Simulation summary

Compound, Space group, expt., Method, Shear modulus [GPa], Young's modulus [GPa]
AlZn, P6₃/mmc, -, r2SCAN, 34, 90
Al₂O₄V, Pnma, -, r²SCAN+U, 90, 228
Cr₂Te₄Zr, P31m, -, r²SCAN+rVV10, 33, 81
K₃O₄Pt, P4/mmm, -, r2SCAN, 23, 58
PdSnS, Pca21, -, r²SCAN+rVV10, 52, 135
NaBiV2O8, C2/m, -, r²SCAN+U, 26, 63
Sc2Zr2GeS8, C2/m, -, r2SCAN, 34, 82
LiAlHf2N4, Pc, -, r2SCAN, 84, 214
ORbTe₂Zr₂, P4/mmm, -, r²SCAN+rVV10, 26, 67
In₃K₂RbRh₉Sn₈, P6̄m2, -, r²SCAN+rVV10, 16, 43
pyrochlore Bi₂O₇Pt₂, -, -, r2SCAN, 83, 218
BBeBiO₆Si, Pca2₁, -, r²SCAN+rVV10, 67, 157
BaHfN₂, P4/nmm, -, PBEsol, 42, 113
GeMnSr, P4/nmm, -, r²SCAN+rVV10, 37, 88
Na2H4TeO6, C2/m, -, r²SCAN+rVV10, 25, 64
V4Os, R-3m, -, r2SCAN, 88, 235
SrAuAl, P-6m2, -, r2SCAN, 19, 51
HfO₈Sn₃, Cmmm, -, r2SCAN, 100, 259
T′-CuLa₂O₄, -, "CuLa2O4 (Cmce): shear modulus = 62.92 GPa (ceramic, corrected to zero porosity), Young's modulus = 152 GPa (ceramic, corrected to zero porosity)", r²SCAN+U, 65, 169
CuIn₂Na₃S₈Sc₂, P2/m, -, r²SCAN+rVV10, 38, 94
Ir₂MoRe, Pmm2, -, r2SCAN, 228, 567
Nb₂O₇Sr₃, I4/mmm, -, r2SCAN, 78, 201
CsAuSn15Te15, P1, -, r2SCAN, 12, 31
Ge₂Lu₆PtSi₈, Pmm2, -, r2SCAN, 58, 146